Calculated properties

| Crystal | Space group | Case | Method | Remark | Result |
|---|---|---|---|---|---|
| Ti₄Zr₄N₅ | P4̄m2 | - | DFT (r2SCAN) | - | near-Fermi-level density of states (DOS, window half-width ≈ 0.4 eV) 0.567 states/eV per atom |
| SnGe₇ | Amm2 | neutral Sn antisite on the Ge site (Sn_{Ge}) (site 5 of 5), supercell size: 32 atoms | DFT (PBE) | - | near-Fermi-level density of states (DOS, window half-width ≈ 0.4 eV) 0.074 states/eV per atom |
| IrO2 | Cmmm | under +1% of biaxial strain in the (110) plane | DFT (PBE) | - | near-Fermi-level density of states (DOS, window half-width ≈ 0.4 eV) 0.479 states/eV per atom |
| rock-salt InN | Fm-3m | O substituting for N, 25% O | WC | - | near-Fermi-level density of states (DOS, window half-width ≈ 0.4 eV) 0.151 states/eV per atom |
| InPd₂Sr₂ | C2/c | - | BLYP | - | near-Fermi-level density of states (DOS, window half-width ≈ 0.4 eV) 0.483 states/eV per atom |
| CuZrSi₂ | P4/nmm | As-on-Si substitution (As_{Si}) (4-fold site), -1% biaxial strain in the (001) plane (indexed on the ordered cell), 1 in 16 | DFT (PBEsol) | - | near-Fermi-level density of states (DOS, window half-width ≈ 0.4 eV) 0.300 states/eV per atom |
| Ir₃WO₈ | Cmmm | N-on-O substitution (N_{O}) (site 1 of 3), substitution level 1/16 | r2SCAN+rVV10 | - | near-Fermi-level density of states (DOS, window half-width ≈ 0.4 eV) 0.369 states/eV per atom |
| orthorhombic Cu₃Ba₂YO₇ | - | - | DFT (PBEsol) | - | near-Fermi-level density of states (DOS, window half-width ≈ 0.4 eV) 0.313 states/eV per atom |
| NbTa₅N₆ | P6̄2m | - | DFT (LDA) | - | near-Fermi-level density of states (DOS, window half-width ≈ 0.4 eV) 0.112 states/eV per atom |
| TiHfC₂ | R3̄m | Nb-on-Ti substitution (Nb_{Ti}), substitution level 1/7 | DFT (PBEsol) | - | near-Fermi-level density of states (DOS, window half-width ≈ 0.4 eV) 0.175 states/eV per atom |
| hexagonal close-packed Zn | - | (0001) face, film thickness 10.2 Å | DFT (PBE) | doubtful | near-Fermi-level density of states (DOS, window half-width ≈ 0.4 eV) 0.200 states/eV per atom |
| WTaSe₄ | - | vanadium-on-Ta substitution in a sheet, substitution level 1/6 | DFT (PBE) | - | near-Fermi-level density of states (DOS, window half-width ≈ 0.4 eV) 0.463 states/eV per atom; spin polarization near EF -1.31 %; net spin magnetic moment per cell 0.390 μB; largest local magnetic moment (spin contribution) 0.631 μB |
| Mo₄W | C2/m | - | r2SCAN+SOC | - | near-Fermi-level density of states (DOS, window half-width ≈ 0.4 eV) 0.556 states/eV per atom |
| Co₂VSi₆ | P3̄m1 | As-on-Si substitution (As_{Si}) (next to 1 Co, 3 Si and 3 V), substitution level 1/24 | DFT (PBE) | - | near-Fermi-level density of states (DOS, window half-width ≈ 0.4 eV) 0.446 states/eV per atom |
| MoN | P6₃/mmc | neutral N monovacancy (V_{N}), supercell size: 32 atoms | RPBE | - | near-Fermi-level density of states (DOS, window half-width ≈ 0.4 eV) 0.410 states/eV per atom |
| Zn₂CaSb₂ | P3̄m1 | Bi-on-Ca substitution (Bi_{Ca}), substitution level 1/6 | DFT (r2SCAN) | - | near-Fermi-level density of states (DOS, window half-width ≈ 0.4 eV) 0.139 states/eV per atom |
| TaTiSi₂ | Immm | - | DFT (PBEsol) | - | near-Fermi-level density of states (DOS, window half-width ≈ 0.4 eV) 0.497 states/eV per atom |
| Al₅Ta₃ | P4/mmm | - | DFT (LDA) | - | near-Fermi-level density of states (DOS, window half-width ≈ 0.4 eV) 0.458 states/eV per atom |
| WC-type NbN | P-6m2 | under -0.5% of biaxial strain in the (0001) plane | DFT (PBE) | - | near-Fermi-level density of states (DOS, window half-width ≈ 0.4 eV) 0.123 states/eV per atom |
| TiZrHfN₃ | P3m1 | - | DFT (r2SCAN) | - | near-Fermi-level density of states (DOS, window half-width ≈ 0.4 eV) 0.342 states/eV per atom |
| NiBaS₂ | P4/nmm | - | DFT (r2SCAN) | - | near-Fermi-level density of states (DOS, window half-width ≈ 0.4 eV) 0.500 states/eV per atom |
| Si₂CGe | P3m1 | Ga-on-Si substitution (Ga_{Si}) (next to 1 Ge and 3 Si), 25% Ga doping | revPBE | - | near-Fermi-level density of states (DOS, window half-width ≈ 0.4 eV) 0.182 states/eV per atom |
| B32 AlLi | - | neutral Li self-interstitial (Liᵢ), supercell size: 32 atoms | DFT (PBEsol) | - | near-Fermi-level density of states (DOS, window half-width ≈ 0.4 eV) 0.219 states/eV per atom |
| W₂MoN₃ | R32 | Ta-on-W substitution (Ta_{W}), 12.5% Ta doping | DFT (LDA) | - | near-Fermi-level density of states (DOS, window half-width ≈ 0.4 eV) 0.514 states/eV per atom |